Computed values

According to HSE06+D3(BJ) + transition-state theory with a kT/h prefactor, a twofold-coordinated O with a dangling bond (bonded to two Hf) near the a-HfO<sub>2</sub>/monolayer-WSe<sub>2</sub> interface (1.5 Å into the amorphous HfO2 from interface 1, total charge 0, reaction: O-H + H′2 → O-H′ + HH′) (remark: one path at one site in one model; not checked against measurements) has a base-10 logarithm of the zero-point-corrected forward rate in s⁻¹ at 125 °C of -10.4, a base-10 logarithm of the zero-point-corrected forward rate in s⁻¹ at 400 °C of -0.7, a log10 k<sub>r</sub> (s⁻¹, ZPE-corrected, T = 125 °C) of -9.8 and a log10 k<sub>r</sub> (s⁻¹, ZPE-corrected, T = 400 °C) of -0.3.